Simulation summary

Calculations on substitutional Mg (Mg$_{Si}$) in diamond cubic Si [Fd-3m, No. 227] (spin-polarized, total moment 1 μB at charge state -1 and 0 μB at charge state -2) with r²SCAN + one-dimensional multiphonon theory with HSE06 coupling (remark: the carrier changes its orbital on the way; from an extrapolated curve; other routes probably dominate; such values missed their lab check badly, and real capture can be far faster) yield a direct non-radiative multiphonon capture cross-section for holes at 300 K, defect initially in charge state -2 of 3.1e-23 cm².

With r²SCAN + one-dimensional multiphonon theory with HSE06 coupling, we obtain for interstitial O (O$_{i}$) in hexagonal GaN (net magnetization 1 μB (q = -1), 0 μB (q = -2), metastable geometry for q = -2) (remark: one charge is never the lowest (negative U); from an extrapolated curve; other routes probably dominate; depends on where the coupling is taken; such values missed their lab check badly, and real capture can be far faster) a direct non-radiative multiphonon capture cross-section for holes at 300 K, defect initially in charge state -2 of 2.2e-17 cm².

With HSE06 + one-dimensional multiphonon theory, we obtain for interstitial Fe (Fe$_{i}$) in β-Si$_{3}$N$_{4}$ (spin-polarized, total moment 3 μB at charge state +1 and 2 μB at charge state 0) (remark: other routes probably dominate; such values missed their lab check badly, and real capture can be far faster) a σ$_{n}$ (direct multiphonon, 300 K, q = +1) of 6.3e-19 cm², a σ$_{n}$ (direct multiphonon, 150 K, q = +1) of 1.1e-18 cm², a σ$_{n}$ (direct multiphonon, 450 K, q = +1) of 5.1e-19 cm², an electron capture coefficient C$_{n}$ at 300 K by direct multiphonon capture, initial charge state +1 of 8.7e-12 cm³/s and a thermal activation energy of σ$_{n}$ near 300 K, electron capture at q = +1 of -0.02 eV.

Calculations on a vacancy of Hf in HfO2 [Pca21] (net spin 0 μB at charge 0 and 1 μB at charge -1) with HISS + one-dimensional multiphonon theory with HSE06 coupling (remark: the same atoms are lower as another defect; a lower electronic state was found; the carrier changes its orbital on the way; one vibration describes it poorly; other routes probably dominate; such values missed their lab check badly, and real capture can be far faster) yield a direct non-radiative multiphonon capture cross-section for holes at 300 K, defect initially in charge state -1 of 5.4e-21 cm².

Calculations on interstitial Pt (Pt$_{i}$) in 4H-SiC [P6$_{3}$mc, No. 186] (spin-polarized, total moment 1 μB at charge state +1 and 0 μB at charge state 0) with DD-r²SCAN + one-dimensional multiphonon theory with HSE06 coupling (remark: other routes probably dominate; such values missed their lab check badly, and real capture can be far faster) yield a σ$_{n}$ (direct multiphonon, 300 K, q = +1) of 8.4e-22 cm².

With r²SCAN + one-dimensional multiphonon theory with HSE06 coupling, we obtain for a gallium–oxygen divacancy (V$_{Ga}$–V$_{O}$) in InGaZnO$_{4}$ [P2/m, No. 10] (ordered cations, at the O site with nearest neighbours 2 Ga + 2 Zn (d$_{avg}$ = 1.99 Å), spin moment 1 μB in the 0 charge state and 0 μB in the -1 charge state) (remark: from an extrapolated curve; near or past the s-wave limit, so it only shows fast capture; depends on where the coupling is taken; such values missed their lab check badly, and real capture can be far faster) a direct non-radiative multiphonon capture cross-section for holes at 300 K, defect initially in charge state -1 of 4e-14 cm².

With HSE06 + one-dimensional multiphonon theory, we obtain for interstitial Fe (Fe$_{i}$) in α-quartz SiO$_{2}$ [P3$_{2}$21, No. 154] (net magnetization 3 μB (q = +1), 4 μB (q = 0), metastable geometry for q = +1) (remark: the carrier changes its orbital on the way; one vibration describes it poorly; from an extrapolated curve; other routes probably dominate; such values missed their lab check badly, and real capture can be far faster) a σ$_{n}$ (direct multiphonon, 300 K, q = +1) of 4.4e-18 cm², a σ$_{n}$ (direct multiphonon, 150 K, q = +1) of 7.7e-24 cm², a σ$_{n}$ (direct multiphonon, 450 K, q = +1) of 3.1e-16 cm², an electron capture coefficient C$_{n}$ at 300 K by direct multiphonon capture, initial charge state +1 of 7.3e-11 cm³/s and a thermal activation energy of σ$_{n}$ near 300 K, electron capture at q = +1 of 0.34 eV.